Simulation summary

We ran PBEsol ΔSCF on r2SCAN+rVV10 geometries on a surface Ti atom (bonded to 4 O, and to N of the adsorbate; 1.5 Å below the adsorbate-free surface's top heavy atom) beside the adsorbed product of the step OH* + aniline → NHPh* + H2O on hydroxylated anatase TiO2(001) surface (4.7 terminal OH/nm²) (adsorbate coverage of 0.78 per nm²) (remark: the real surface's full reconstruction is left out; the product may have lower forms; less sure for a transition metal in a compound) and found that its Ti 2p3/2 binding energy shift relative to the substrate peak is -0.97 eV. When layered h-Al0.67Sc0.33N (constrained flat) with 12.5 cat.% Zn and charge-compensating nitrogen vacancies (4.17% of N sites) (unstressed, disorder represented by a single Al26Sc16Zn6N46 quasirandom cell) is calculated with HSE06 on r2SCAN+rVV10 geometries (remark: this method missed its lab check), the calculated bandgap (counting any defect levels) is 1.52 eV. We ran r²SCAN on near-interface Ge dangling bond (back bonds: 2 Ge, 1 O) in GeO2 on Ge(001) (0.9 Å into the Ge from interface 1, total charge 0, reaction: Ge-H + H2O → Ge-OH + H2) (remark: one path at one site in one model; an end point may not be fully relaxed; more than one step, with one saddle converged; the path dips below its start; the products have a lower arrangement; only H's modes are counted; not checked against measurements) and found that its ZPE correction to the forward barrier (H) is -0.180 eV, its ZPE(TS) − ZPE(initial state), D isotope is -0.127 eV, its zero-point correction to the reverse barrier with hydrogen is -0.068 eV, its zero-point shift of the backward barrier, ²H is -0.048 eV, its zero-point energy correction to the reaction energy, with hydrogen is -0.112 eV and its ZPE correction to ΔE_rxn with D in place of H is -0.079 eV. We ran transition-state theory on PBE0-D3(BJ) on the gas-phase reaction Ir(iPr-amd)(CO)2 + H2 → IrH(CO)2 + HiPr-amd (iPr-amd: N,N'-diisopropylacetamidinato) (remark: not checked against measurements; the saddle lies below the separated products; oxidative addition wasn't searched) and found that its log10(k′/s⁻¹), with k′ the pseudo-first-order rate constant at 100 Pa co-reactant and 200 °C is -8.8, its log10(k′/s⁻¹), with k′ the pseudo-first-order rate constant at 100 Pa co-reactant and 300 °C is -5.4 and its log10(k′/s⁻¹), with k′ the pseudo-first-order rate constant at 100 Pa co-reactant and 400 °C is -3.8. When wurtzite-structure AlN containing 4.17 at.% strontium and 4.17 at.% silicon relative to total cations (cell and ions relaxed to zero stress, one Al44Sr2Si2N48 SQS cell, single ferroelectric domain) is calculated with r²SCAN (remark: the same calculation in r2SCAN+rVV10 missed its lab check), the piezoelectric coefficient d33 is 5.3 pm/V, the piezoelectric coefficient d31 is -2.1 pm/V, the piezoelectric coefficient d15 is -3.2 pm/V and the effective d33,f of a film clamped by its substrate, along c is 4.03 pm/V. We ran r²SCAN on an added Ir atom in a-Si3N4 (Fermi energy at midgap) (remark: not checked against measurements; a learned potential made the glass; no lower charge was tried; the guest binds to a flaw of the glass in some cells) and found that its q of the most stable charge state is -1 e. When the cleavage of the Si–N bond of the silicon nitride cluster model Si(NH2)F2-NH2 by H3PO4 in aqueous solution (3 additional explicit waters, etchant concentration 1 mol/L, associative mechanism, alternative to the lowest-energy path located) is calculated with ωB97M-V/C-PCM//B3LYP-D4 (remark: this method missed its lab check; ωB97M-V's Si-N barriers are far below those from measured etch rates), the Gibbs free energy barrier at 25 °C (largest rise from the reactants or any preceding minimum) is 59.6 kJ mol⁻¹. When a C atom (in C10H10ClHf; bonded to H, 2 C and Hf, and to Ru of the surface; one of 2 alike) of reacted HfCp2Cl2 (split into C10H10ClHf (on Ru) and Cl (on Ru)) on bare Ru(0001) (coverage 0.99 per nm²) is calculated with r2SCAN on r2SCAN+rVV10 geometries (remark: other products may be lower), the Bader atomic charge q(C) in the electronic ground state is -0.33 e, the final-state Bader charge of C, including the core-hole charge is -1.27 e, the Bader electrons gained by the adsorbate upon core-hole creation (overestimates the charge transfer) is 0.73 and the highest minus lowest initial-state C 1s core-level shift (CLS) among like atoms is 0.25 eV. We ran r2SCAN+rVV10 on the reaction NH2* + BuCCH → C6H9* + NH3 (BuCCH = 1-hexyne) on amorphous Si3N4 surface with 4.3 NH2 nm⁻² and 4.3 NH nm⁻² (lateral cell area: 1.16 nm²) (remark: its edge-sharing tetrahedra may be unusually reactive; one patch of a glass that a learned potential made; the slab has a lower form) and found that its Si-C distance of the bond formed in the reaction, in the product geometry is 1.82 Å. When the aqueous cleavage of the Si-O bond of Si(OSiH3)2(CH3)-OSiH3 (a cluster model of a low-k organosilicate) by HO2⁻ (keeping its O-O bond) (3 further explicit waters, etchant at 1 mol/L, associative path) is calculated with LC-ωPBE-D3(BJ)/SMD//B3LYP-D4 (remark: this method missed its lab check), the Gibbs free energy barrier at 25 °C (largest rise from the reactants or any preceding minimum) is 63.5 kJ mol⁻¹ and the log10 of the Eyring rate constant per bond (s⁻¹) at 25 °C and 1 M etchant is 1.7. We ran transition-state theory on HSE06-D3(BJ)//r2SCAN+rVV10 on the reaction O-H* + Hf(NMe2)4 → O-Hf(NMe2)3* + HNMe2 (Hf(NMe2)4 = tetrakis(dimethylamido)hafnium) at a full inhibitor layer of (dimethylamino)trimethylsilane (bound by SiMe3(NMe2) + H* → SiC3H9* + C2H7N; 2.7 per nm²) on amorphous WO3, OH coverage 4.1 nm⁻² (native WOx model) (1.46 nm² surface unit cell, gas-phase pressure of 10 Pa) (remark: not checked against measurements; a surface atom is drawn up, over an unknown barrier; from a constrained structure, not a true saddle; one patch of a glass that a learned potential made; the true top may be higher; with estimated vibrations) and found that its common logarithm of the forward reaction rate coefficient (per second, from the adsorbed state) at 250 °C is -18.3. We ran r2SCAN+rVV10 on rescaled rev-vdW-DF2 geometries on one C atom replacing one Al atom 5.4 Å under the Al-terminated (110) face of Al3Ti (carbon relaxes away from the ideal site) (remark: the same calculation in rev-vdW-DF2 missed its lab check on pure metals) and found that its ΔEf(C_Al) vs. CH4(g) − 2 H2(g) and solid Al is 3.75 eV.